{"formula": "amorphous GaZnO_x (Ga/Zn = 5/1)", "case": "Ga atom (bonded to 5 O; 3.37 Å from the defect) at an O vacancy holding two H (charge +2; as one H on metal and a hydroxyl; the missing O was bonded to 2 Ga and 2 Zn; nearest metals Ga at 1.8 Å, Zn at 2.2 Å, Ga at 2.3 Å, Zn at 2.5 Å and Ga at 3.2 Å)", "xc": "r²SCAN", "remark": "not checked against measurements; a learned potential made the glass; without the cell's charged background, about 0.2 eV higher per unit of positive charge; with the core hole its sign may differ", "initial-state contribution to the Ga 1s binding energy shift from the average over Ga atoms in the defect-free film [eV]": -0.24, "Ga 1s binding energy shift without final-state effects, relative to the same atom in the absence of the defect [eV]": 0.09}
{"formula": "amorphous InGaZnO4", "case": "Ga atom (bonded to 5 O; 2.99 Å from the defect) at interstitial H (charge +1; as a hydroxyl; nearest metals In at 2.4 Å, Zn at 2.5 Å, Zn at 2.6 Å, In at 2.6 Å and Ga at 2.7 Å)", "xc": "r²SCAN", "remark": "not checked against measurements; a learned potential made the glass; without the cell's charged background, about 0.2 eV higher per unit of positive charge; with the core hole its sign may differ", "initial-state contribution to the Ga 1s binding energy shift from the average over Ga atoms in the defect-free film [eV]": -0.18, "Ga 1s binding energy shift without final-state effects, relative to the same atom in the absence of the defect [eV]": 0.13}
{"formula": "amorphous InGaO_x (In/Ga = 1/5)", "case": "Ga atom (bonded to 4 O; 3.44 Å from the defect) at an O vacancy holding one H (charge +1; as H on metal; the missing O was bonded to 1 In and 2 Ga; nearest metals Ga at 1.8 Å, In at 2.2 Å, Ga at 2.3 Å, Ga at 3.4 Å and Ga at 3.7 Å)", "xc": "r²SCAN", "remark": "not checked against measurements; a learned potential made the glass; without the cell's charged background, about 0.2 eV higher per unit of positive charge; with the core hole its sign may differ", "initial-state contribution to the Ga 1s binding energy shift from the average over Ga atoms in the defect-free film [eV]": 0.16, "Ga 1s binding energy shift without final-state effects, relative to the same atom in the absence of the defect [eV]": 0.08}
{"formula": "amorphous In-Ga-Zn oxide (In:Ga:Zn = 1:3:2)", "case": "Ga atom (bonded to 5 O; to 4 O without the defect; 3.31 Å from the defect) at an O vacancy (charge +2; the missing O was bonded to 1 In, 1 Ga and 1 Zn; nearest metals Zn at 2.4 Å, In at 2.5 Å, Ga at 2.8 Å, Zn at 3.1 Å and Zn at 3.3 Å)", "xc": "r²SCAN", "remark": "not checked against measurements; a learned potential made the glass; without the cell's charged background, about 0.2 eV higher per unit of positive charge; with the core hole its sign may differ", "initial-state contribution to the Ga 1s binding energy shift from the average over Ga atoms in the defect-free film [eV]": 0.27, "Ga 1s binding energy shift without final-state effects, relative to the same atom in the absence of the defect [eV]": 0.11}
{"formula": "a-In–Ga–Zn–O with cation ratio In:Ga:Zn = 2:2:1", "case": "Ga atom (bonded to 4 O; 2.96 Å from the defect) at interstitial H (charge +1; as a hydroxyl; nearest metals Ga at 2.5 Å, In at 2.7 Å, Ga at 2.8 Å, Zn at 2.8 Å and In at 2.9 Å)", "xc": "r²SCAN", "remark": "not checked against measurements; a learned potential made the glass; without the cell's charged background, about 0.2 eV higher per unit of positive charge; with the core hole its sign may differ", "initial-state contribution to the Ga 1s binding energy shift from the average over Ga atoms in the defect-free film [eV]": -0.16, "Ga 1s binding energy shift without final-state effects, relative to the same atom in the absence of the defect [eV]": 0.19}
{"formula": "a-In–Ga–Zn–O with cation ratio In:Ga:Zn = 1:4:1", "case": "Ga atom (bonded to 5 O; to 4 O without the defect; 3.86 Å from the defect) at interstitial H (charge +1; as a hydroxyl; nearest metals Ga at 2.3 Å, Zn at 2.5 Å, Ga at 2.5 Å, Ga at 2.5 Å and Zn at 2.8 Å)", "xc": "r²SCAN", "remark": "not checked against measurements; a learned potential made the glass; without the cell's charged background, about 0.2 eV higher per unit of positive charge; with the core hole its sign may differ", "initial-state contribution to the Ga 1s binding energy shift from the average over Ga atoms in the defect-free film [eV]": 0.01, "Ga 1s binding energy shift without final-state effects, relative to the same atom in the absence of the defect [eV]": 0.08}
{"formula": "a-In–Ga–Zn–O with cation ratio In:Ga:Zn = 1:2:1", "case": "Ga atom (neighbours O at 1.82, 1.83, 1.91 and 1.94 Å; nearest metal Zn at 3.16 Å), defect-free quenched configuration #4", "xc": "r²SCAN", "remark": "not checked against measurements; a learned potential made the glass", "initial-state contribution to the Ga 1s binding energy shift from the average over Ga atoms in the defect-free film [eV]": 0.31}
{"formula": "a-In–Ga–Zn–O with cation ratio In:Ga:Zn = 1:1:2", "case": "Ga atom (bonded to 4 O; 3.37 Å from the defect) at interstitial H (charge +1; as a hydroxyl; nearest metals Ga at 2.5 Å, Zn at 2.6 Å, Zn at 2.6 Å, Ga at 2.7 Å and In at 2.7 Å)", "xc": "r²SCAN", "remark": "not checked against measurements; a learned potential made the glass; without the cell's charged background, about 0.2 eV higher per unit of positive charge; with the core hole its sign may differ", "initial-state contribution to the Ga 1s binding energy shift from the average over Ga atoms in the defect-free film [eV]": -0.09, "Ga 1s binding energy shift without final-state effects, relative to the same atom in the absence of the defect [eV]": -0.01}